r²SCAN predicts that Rb3(O2)F2 (space group #71) has a mean atomic volume of 21.8 Å³ per atom.